Simulation summary

compound, case, theory, remark, "change in enthalpy on reaction, ΔH, at 298 K [eV]"
reaction Ru(CH2CHCHCH2)(PhEt)(g) + 13/2 HCHO(g) → Ru(s) + 6 C2H2(g) + 13/2 CO(g) + 17/2 H2(g), PhEt: ethylbenzene, CCSD(T) with measured sublimation enthalpies, -, 12.14
the reaction 3 MoO2Cl2(g) → Mo(s) + 2 MoOCl3(g) + 2 O2(g), -, ωB97M(2) with measured sublimation enthalpies, the same calculation in ωB97M-V missed its lab check, 9.83
reaction Rh(hfac)(CO)2(g) + 2 CH3OH(g) → Rh(s) + 3/2 C2H2(g) + 6 CO(g) + 6 HF(g), hfac: hexafluoroacetylacetonate, ωB97M(2) with measured sublimation enthalpies, the same calculation in ωB97M-V missed its lab check, 3.75